DFT results

We ran r2SCAN on a Ga vacancy near the interface of SiO₂ on the polar faces of Al₀.₂₅Ga₀.₇₅N (1.2 Å into the Al0.25Ga0.75N from interface 2, the N face, (000-1), of Al0.25Ga0.75N against SiO2, at a site bonded to 4 N) (remark: one site in one model; the defect moves or rebonds away from this site; not converged with the cell's size; an unsure charge correction; the same calculation in HSE06 missed its lab check) and found that its effective correlation energy U (charge -2) is 0.39 eV.
When an extra oxygen atom in an interstitial position near the SiO₂/SiC(112̄0) boundary (4H polytype) (0.6 Å into the amorphous SiO2 from interface 1, bonded to 2 Si at charge +2, bonded to 2 Si at charge -2) is calculated with HISS (remark: one site in one model; its rebonding leaves an atom further out short of a bond; the defect moves or rebonds away from this site; not converged with the cell's size; its depth differs with its charge; the same calculation in HSE06 missed its lab check), the effective correlation energy U (charge -1) is -0.58 eV.
When interstitial H near the HfO₂/Ga-terminated GaAs(001) interface (0.7 Å into the amorphous HfO2 from interface 2, the lower cation-terminated (001) face of GaAs against HfO2, bonded to 1 O at charge +1, bonded to 1 O at charge -1) is calculated with HISS (remark: one site in one model; the H stays a proton, with its electrons on the stack's own atoms; the same calculation in HSE06 missed its lab check), the effective correlation energy U (charge 0) is -0.93 eV.
When interstitial O near the interface of amorphous SiO2 on amorphous InGaZnO4 (1.8 Å into the amorphous SiO2 from interface 1, bonded to 2 Si at charge +2, bonded to 2 Si at charge -2) is calculated with HSE06 (remark: one site in one model; this method missed its lab check), the effective correlation energy U (charge -1) is -0.07 eV.
We ran HISS on V_Ga close to the coherent Al₀.₂₅Ga₀.₇₅N/GaN(0001) heterointerface, Al₀.₂₅Ga₀.₇₅N strained to GaN (4.2 Å into the GaN from interface 2, the N face, (000-1), of GaN against Al0.25Ga0.75N, at a site bonded to 4 N) (remark: one site in one model; the defect moves or rebonds away from this site; includes a wider rearrangement of the stack; a broken-symmetry spin state; the same calculation in HSE06 missed its lab check) and found that its effective correlation energy U (charge +2) is -1.23 eV.
When H interstitial in the interfacial region of amorphous SiO₂ on the (010) surface of β-Ga₂O₃ (1.6 Å into the amorphous SiO2 from interface 2, bonded to 1 O at charge +1, bonded to 1 Ga at charge -1) is calculated with TASK (remark: one site in one model; includes a wider rearrangement of the stack; the H stays a proton, with its electrons on the stack's own atoms; its depth differs with its charge; the same calculation in HSE06 missed its lab check), the effective correlation energy U (charge 0) is -1.82 eV.
We ran DD-PBE0 on interstitial O₂ in a-InGaZnO with In:Ga:Zn = 2:1:2 (at a site beside a void where it rests at charge 0 as a triplet O2 molecule, with O bonded to no metal, and O bonded to no metal) (remark: a learned potential made the glass; not checked against measurements, and a related check on crystals missed; one site in one model; includes a lasting rearrangement of the glass) and found that its effective correlation energy U is -0.65 eV.
When a near-interface Si vacancy in Si₃N₄/Si(001) (9.3 Å into the Si from interface 1, at a site bonded to 4 Si) is calculated with TASK (remark: one site in one model; a nearby site is lower; a lower state of another sort isn't counted; the same calculation in HSE06 missed its lab check), the effective correlation energy U (charge +1) is 0.35 eV.
When zinc substituting for hafnium near the interface of amorphous HfO₂ on amorphous In₃GaZn₂O₈ (5.4 Å into the amorphous HfO2 from interface 1, at a site bonded to 6 O) is calculated with r2SCAN (remark: one site in one model; involves a charge at which the stack's own anions bond to each other; the same calculation in HSE06 missed its lab check), the effective correlation energy U (charge -1) is -0.34 eV.
We ran TASK on the Si-site vacancy in the interface region of Al₂O₃ on a 4H-SiC(0001) substrate (0.8 Å into the 4H-SiC from interface 1, the Si face, (0001), of 4H-SiC against Al2O3, at a site bonded to 3 C + 1 O) (remark: one site in one model; the defect moves or rebonds away from this site; includes a wider rearrangement of the stack; not converged with the cell's size; the same calculation in HSE06 missed its lab check) and found that its effective correlation energy U (charge -3) is 0.66 eV.
We ran TASK on interstitial O near the interface of HfSiO4 on Si(001) (0.5 Å into the Si from interface 2, the lower (001) face of Si against HfSiO4, bonded to 3 Si at charge +2, bonded to 2 Si at charge -2) (remark: one site in one model; its rebonding leaves an atom further out short of a bond; not converged with the cell's size; its depth differs with its charge; the same calculation in HSE06 missed its lab check) and found that its effective correlation energy U (charge 0) is 7.04 eV.
When N on O's site in amorphous InGaZnO4 (at an O site originally bonded to Ga at 1.92 Å, Zn at 2.00 Å, Ga at 2.11 Å, In at 2.25 Å) is calculated with r2SCAN (remark: a learned potential made the glass; not checked against measurements, and a related check on crystals missed; a single hole may be bound too weakly; one site in one model; includes a lasting rearrangement of the glass), the effective correlation energy U is -0.19 eV.
We ran r2SCAN on near-interfacial indium vacancy in the Al₂O₃/In₀.₅Ga₀.₅As(110) system (2.6 Å into the In0.5Ga0.5As from interface 2, the lower (110) face of In0.5Ga0.5As against Al2O3, at a site bonded to 4 As) (remark: one site in one model; includes a wider rearrangement of the stack; the carrier is trapped on other atoms nearby; the defect moves or rebonds away from this site; not converged with the cell's size; a charge may be bound only by the small cell; an unsure charge correction; the same calculation in HSE06 missed its lab check) and found that its effective correlation energy U (charge -2) is -0.41 eV.
When a near-interface Ga vacancy, SiO₂ on (11̄00) GaN (3.4 Å into the GaN from interface 2, at a site bonded to 4 N) is calculated with HSE06 (remark: one site in one model; the defect moves or rebonds away from this site; not converged with the cell's size; this method missed its lab check), the effective correlation energy U (charge +3) is 0.78 eV.
We ran TASK on interstitial oxygen near the interface between amorphous HfO₂ and the underlying amorphous InGa₃Zn₂O₈ (3.4 Å into the amorphous HfO2 from interface 2, bonded to 2 Hf + 1 O at charge +2, bonded to 3 Hf at charge -2) (remark: one site in one model; the defect moves or rebonds away from this site; its depth differs with its charge; the same calculation in HSE06 missed its lab check) and found that its effective correlation energy U (charge -1) is -0.40 eV.
When interstitial H near the HfO₂/In-terminated InAs(001) interface (1.8 Å into the InAs from interface 1, the upper cation-terminated (001) face of InAs against HfO2, bonded to 1 O at charge +1, bonded to 1 In at charge -1) is calculated with HISS (remark: one site in one model; its depth differs with its charge; the same calculation in HSE06 missed its lab check), the effective correlation energy U (charge 0) is -2.18 eV.